Calculated properties

r2SCAN+D3(BJ) run on C8H8OS2 (P-1, No. 2), (001) in-plane biaxial strain of +0.5% finished: calculated smallest direct gap = 2.256 eV
HSE06 hybrid DFT run on BaZn2As2 (P-3m1, No. 164) finished: calculated smallest direct gap = 1.168 eV
DFT (PBEsol) run on NaAgTe (Cmme, No. 67) finished: calculated smallest direct gap = 2.226 eV
QSGW run on Al6Si5 (R-3c), -1% uniaxial strain along [0001] finished: calculated smallest direct gap = 1.415 eV
HSE06 hybrid DFT run on Ba2Pd2TeSeO12 (C2, No. 5) finished: calculated smallest direct gap = 3.343 eV, hole mass (harmonic mean over directions) = 2.560 m_e
DFT-LDA run on PF3 (P63, No. 173), at 3 gigapascals finished: calculated smallest direct gap = 5.673 eV
r2SCAN+D3(BJ) run on Rb2SrCaAsP (Pm, No. 6), -1.5% [100] uniaxial strain finished: calculated smallest direct gap = 1.778 eV
HSE06 hybrid DFT run on RbKSrCr2O8 (R3m), +4.5% biaxial strain in the (0001) plane finished: calculated smallest direct gap = 4.571 eV, energy relative to the unstrained cell = 13.03 meV/atom, mean in-plane stress, positive in tension = 2.749 GPa
HSE06+D3 run on C4H5N3O2 (P1, No. 1), at 3 gigapascals finished: calculated smallest direct gap = 3.039 eV
HISS run on YAuTe2 (R-3m, No. 166) finished: calculated smallest direct gap = 1.778 eV
HSE06 hybrid DFT run on Ba2GeSe2S2 (P21/m, No. 11), in the unit cell of Ba2SiSe2S2 finished: calculated smallest direct gap = 2.816 eV
HSE06 hybrid DFT run on PbCd2ZnSe4 (Pm, No. 6) finished: calculated smallest direct gap = 2.033 eV
HSE06 hybrid DFT run on MgTl2SiTeSe3 (Cm, No. 8) finished: calculated smallest direct gap = 1.008 eV, hole mass (harmonic mean over directions) = 0.415 m_e, median energy of the optical transitions = 4.511 eV
DFT (PBEsol) run on Ga2BPAs2 (Imm2, No. 44), under biaxial strain of +3% in the (001) plane, other dimensions fixed finished: calculated smallest direct gap = 0.561 eV
HSE06 hybrid DFT run on CsPbBr3 (P4/mbm, No. 127) finished: calculated smallest direct gap = 2.517 eV
B3LYP run on Mg2AsP7 (P1, No. 1), -3% [001] uniaxial strain finished: calculated smallest direct gap = 1.694 eV